DFT results

OSn2Ti6 (space group Fm-3m) / DFT (PBEsol) / density of states N(E) averaged over approximately EF ± 0.4 eV: 1.110 states/eV per atom